Simulation summary

At the r²SCAN level, the Si_Ru-N_i pair in elemental ruthenium in #194 (supercell of 96 sites, pair distance 4.50 Å, 1 shared host neighbour, N with 6 neighbouring Ru) shows a shortest N-Ru distance of 1.99 Å.